Calculated properties

We ran PET-OMAD-S (machine-learned potential) on ZnMgO2 (space group #156) (-1.5% [11-20] uniaxial strain) and found that its volume is 11.8 Å³ per atom.
We ran vdW-DF-C09 on CaAg2Si2 (space group I4/mmm) (+2.4% biaxial strain in the (100) plane) and found that its volume is 19.4 Å³ per atom.